First-principles data

[rVV10] MnFeS2 in P-4m2, atomically thin sheet, 2 monolayers (remark: doubtful): spin polarisation near the Fermi level = 53.18 %, max. atomic spin moment ms = 2.885 Bohr magnetons
[r2SCAN] SrSc2In3 in P4/mmm: density of states N(E) averaged over approximately EF ± 0.2 eV = 0.674 states/eV per atom